DFT results

* La2Mn2Ge2C (space group C2/m, monoclinic): r2SCAN meta-GGA minimum Mn–C interatomic distance 1.94 angstrom, minimum Mn–Ge interatomic distance 2.55 angstrom, minimum La–C interatomic distance 2.74 angstrom
* AgCuCrF6 (space group C2/c, monoclinic): r2SCAN+U minimum Cr–F interatomic distance 1.90 angstrom, minimum Cu–F interatomic distance 1.91 angstrom, minimum Ag–F interatomic distance 2.41 angstrom
* BaAgAu10 (space group Pmmm, orthorhombic): r2SCAN meta-GGA distance between nearest gold atoms 2.75 angstrom, minimum Ag–Au interatomic distance 2.88 angstrom, minimum Ba–Au interatomic distance 3.38 angstrom
* Sc3SbPO (space group P21/m, monoclinic): r2SCAN meta-GGA minimum Sc–O interatomic distance 2.04 angstrom, minimum Sc–P interatomic distance 2.59 angstrom, minimum Sc–Sb interatomic distance 2.91 angstrom
* Mg3Cu7Zn2 (space group R-3m, rhombohedral): r2SCAN meta-GGA distance between nearest copper atoms 2.43 angstrom, minimum Cu–Zn interatomic distance 2.48 angstrom, minimum Mg–Cu interatomic distance 2.84 angstrom, minimum Mg–Zn interatomic distance 2.86 angstrom
* Fe2CoZnN (space group P4/mmm, tetragonal): r2SCAN meta-GGA minimum Co–N interatomic distance 1.88 angstrom, minimum Fe–N interatomic distance 1.89 angstrom, minimum Fe–Zn interatomic distance 2.67 angstrom
* TaBS (space group R-3m, rhombohedral): r2SCAN+rVV10 distance between nearest boron atoms 1.85 angstrom, minimum Ta–B interatomic distance 2.42 angstrom, minimum Ta–S interatomic distance 2.46 angstrom
* Ni3Cu2Al2 (space group C2/m, monoclinic): r2SCAN meta-GGA minimum Ni–Al interatomic distance 2.43 angstrom, distance between nearest copper atoms 2.51 angstrom
* Sr2IrIn6 (space group P-3m1, trigonal): r2SCAN meta-GGA minimum Ir–In interatomic distance 2.72 angstrom, minimum Sr–In interatomic distance 3.40 angstrom
* Fe3Ni (space group P2/m, monoclinic): r2SCAN meta-GGA distance between nearest iron atoms 2.45 angstrom, minimum Fe–Ni interatomic distance 2.46 angstrom
* CaY2Al (space group Immm, orthorhombic): r2SCAN meta-GGA minimum Y–Al interatomic distance 3.08 angstrom, minimum Ca–Al interatomic distance 3.32 angstrom
* La12Co5Au (space group C2/m, monoclinic): r2SCAN meta-GGA minimum La–Co interatomic distance 2.46 angstrom, minimum La–Au interatomic distance 2.88 angstrom
* RbNa2PSe4 (space group P-421c, tetragonal): r2SCAN+rVV10 minimum P–Se interatomic distance 2.22 angstrom, minimum Na–Se interatomic distance 2.93 angstrom, minimum Rb–Se interatomic distance 3.45 angstrom
* PaPdP2 (space group I4/mmm, tetragonal): r2SCAN meta-GGA minimum Pd–P interatomic distance 2.57 angstrom, distance between nearest phosphorus atoms 2.76 angstrom, minimum Pa–P interatomic distance 2.84 angstrom
* ZrMn6GaSn5 (space group P-6m2, hexagonal): r2SCAN meta-GGA minimum Mn–Ga interatomic distance 2.66 angstrom, minimum Mn–Sn interatomic distance 2.69 angstrom, minimum Zr–Sn interatomic distance 2.97 angstrom
* EuPd3Al2 (space group P6/mmm): r2SCAN meta-GGA minimum Pd–Al interatomic distance 2.55 angstrom, minimum Eu–Al interatomic distance 3.26 angstrom